DFT results

compound, space group, system, functional, remark, result, measured
BeGaAlGeN₄, Pc, (230) facet, r2SCAN meta-GGA, -, E_surf 2.1 J/m2, -
GaAl3Sb2As2, P-4m2, interstitial H, the study of a defect in HSE06 (with r2SCAN+rVV10's lattice and size correction), -, "EC − ED (HSE06) 1.10 eV; defect acceptor ionization energy EA − EV calculated with HSE06 0.50 eV; HSE06 depth of the defect's deepest level from the nearer band edge 0.50 eV; HSE06 ΔE_form(H_i, q = +1) at the top of the valence band with the chemical potential taken from H₂ gas 1.47 eV", -
Mg₃₀Zn₈ZrO₄₀, P3, -, r2SCAN meta-GGA, -, magnetic moment per atom 0.0 μB/atom, -
Ti₇Sn₈SbF₄₈, P4/mmm, -, r2SCAN meta-GGA, -, magnetic moment per atom 0.0 μB/atom, -
Zn₄Ta₂O₉, C2/c, -, HSE06 hybrid DFT, -, computed min. direct gap 5.24 eV, -
Pt₂Te, P6₃/mmc, -, r2SCAN meta-GGA, -, elastic shear modulus 48 GPa; elastic modulus 132 GPa, -
CaTa₂O₆, Pnma, carriers: electrons, HSE06 hybrid DFT, -, "minimum direct CB1–CB2 splitting near the CBM (HSE06, up to 5 eV) 0.10 eV", -
Sc₃B₅O₁₂, Pmna, -, r2SCAN meta-GGA, -, K0 214 GPa, -
CsAlAs₂Se₅, P1, -, r2SCAN meta-GGA, -, heat of formation -0.7 eV atom⁻¹, -
ZrRuTe, Pnma, (201) surface, r2SCAN meta-GGA, -, E_surf 1.1 J/m2, -
Cu₂NiSi, P4/nmm, "(113) facet, nonmagnetic calculation", r2SCAN meta-GGA, perhaps lowered by a distortion, E_surf 1.4 J/m2, -
Gd₂B₅, P2₁/c, -, r2SCAN meta-GGA, -, elastic shear modulus 97 GPa; elastic modulus 231 GPa, -
CuZn₂NiS₄, I4̄2m, -, r2SCAN meta-GGA, -, elastic shear modulus 34 GPa; elastic modulus 91 GPa, -
ScSbS3, Pnma, -, r2SCAN meta-GGA, -, heat of formation -1.3 eV atom⁻¹, -
ScPdSi, Pnma, -, r2SCAN meta-GGA, -, mass density 6.01 g/cm³; energy above the lowest-energy combination of other phases -24 meV/atom; E_coh 5.27 eV atom⁻¹; N(EF) 0.49 per eV per atom, -
NbPt₇B, P4/mcc, -, r2SCAN+rVV10, -, computed band-gap energy 0.0 eV, -
Hf2PS2, P63/mmc, -, r2SCAN+rVV10, -, volume per atom 21 Å³ per atom, -
Ti12Ta6Sn5C12Sb4, P-62m, -, r2SCAN meta-GGA, -, volume per atom 15 Å³ per atom, -
BaPbO₂, C2/c, (111̄) facet, r2SCAN meta-GGA, -, E_surf 0.3 J/m2, -
MgRhSb, Pnma, (101) facet, r2SCAN+rVV10, -, E_surf 1.1 J/m2, -
Zn₂In₂O₅, R3m, -, HSE06 hybrid DFT, -, computed band-gap energy 2.5 eV, Zn2In2O5 (phase not stated): band gap 2.9 eV (3.6e+20 carriers per cm³)
Cd₃₀SnSe₂₁S₁₁, Cm, -, r2SCAN+rVV10, -, magnetic moment per atom 0.0 μB/atom, -
WFePt₂, P4/mmm, -, r2SCAN meta-GGA, -, volume per atom 15 Å³ per atom, -
Cu, -, (111) facet, the study of adsorption in HSE06 (starting from r2SCAN's structures), -, H adsorption energy (HSE06) -0.26 eV; CO adsorption energy (HSE06) -0.59 eV; HSE06 adsorption energy of H relative to that of CO 0.32 eV, -